* TaVSi2As2 (P4mm, tetragonal), +3.6% equibiaxial strain in (110), other strain components zero: r²SCAN mean distance to the nearest neighbour 2.576 Å, shortest distance from V to its first shell of neighbours 2.601 Å, longest distance from V to its first shell of neighbours 2.858 Å
* CGe13Si2 (P3m1), +2% biaxial strain in the (0001) plane, other dimensions held: r²SCAN mean distance to the nearest neighbour 2.382 Å, shortest distance from C to its first shell of neighbours 2.016 Å, longest distance from C to its first shell of neighbours 2.016 Å
* Ta7Pd6 (R-3m, rhombohedral), using the Ta7Ag6 cell parameters: PBEsol mean distance to the nearest neighbour 2.711 Å, mean distance from the Pd site to its 12 nearest neighbours 2.842 Å
* In5AlAs4Sb2 (Pmm2, orthorhombic), using the In5AlP4Sb2 cell parameters: r²SCAN mean distance to the nearest neighbour 2.570 Å, mean distance from the As site to its 4 nearest neighbours 2.580 Å
* BaYNaTe3 (Cmcm, orthorhombic), using the BaYAgTe3 cell parameters: PBEsol mean distance to the nearest neighbour 2.965 Å, mean distance from the Na site to its 4 nearest neighbours 2.837 Å
* Ru3PtPdNi7 (Fmmm, orthorhombic), using the Fe3PtPdNi7 cell parameters: PBEsol mean distance to the nearest neighbour 2.496 Å, mean distance from the Ru site to its 12 nearest neighbours 2.532 Å
* Rb2CdGeSe4 (I-4, tetragonal), strained +1.5% in shear between [100] and [001]: HSE06 mean distance to the nearest neighbour 2.685 Å, shortest distance from Cd to its first shell of neighbours 2.661 Å, longest distance from Cd to its first shell of neighbours 2.667 Å
* AuPbSb (F-43m, cubic), using the AuSnSb cell parameters: r²SCAN mean distance to the nearest neighbour 2.939 Å, mean distance from the Pb site to its 4 nearest neighbours 2.939 Å
* Gd2S2Te (P-3m1), on the lattice of Ac2S2Te: PBEsol mean distance to the nearest neighbour 2.943 Å, mean distance from the Gd site to its 4 nearest neighbours 2.849 Å
* ZnSeO4 (zinc selenate) (I41/a, tetragonal), using the ZnMoO4 cell parameters: r²SCAN mean distance to the nearest neighbour 1.757 Å, mean distance from the Se site to its 4 nearest neighbours 1.678 Å
* MgScAlHfO6 (R3, rhombohedral), using the MgAlGaHfO6 cell parameters: r²SCAN mean distance to the nearest neighbour 1.933 Å, mean distance from the Sc site to its 6 nearest neighbours 2.078 Å
* ZrTiO4 (P2/c), -3% biaxial strain in the (010) plane, other dimensions held: r²SCAN mean distance to the nearest neighbour 1.896 Å, shortest distance from O to its first shell of neighbours 1.826 Å, longest distance from O to its first shell of neighbours 1.909 Å
* NaAuTe2 (C2/m, monoclinic), +2% equibiaxial strain in (001), other strain components zero: r²SCAN mean distance to the nearest neighbour 2.858 Å, shortest distance from Au to its first shell of neighbours 2.707 Å, longest distance from Au to its first shell of neighbours 2.707 Å
* Mn2C (I4/mcm, tetragonal), using the Mn2B cell parameters: r²SCAN mean distance to the nearest neighbour 2.093 Å, mean distance from the C site to its 10 nearest neighbours 2.104 Å
* Hf4Al3 (P6/mmm, hexagonal), +4.5% equibiaxial strain in (0001), other strain components zero: r²SCAN mean distance to the nearest neighbour 2.835 Å, shortest distance from Hf to its first shell of neighbours 2.606 Å, longest distance from Hf to its first shell of neighbours 3.467 Å
* Fe2Mn3Pt (P-3m1), -3.6% biaxial strain in the (0001) plane, other dimensions held: PBEsol mean distance to the nearest neighbour 2.396 Å, shortest distance from Pt to its first shell of neighbours 2.470 Å, longest distance from Pt to its first shell of neighbours 2.521 Å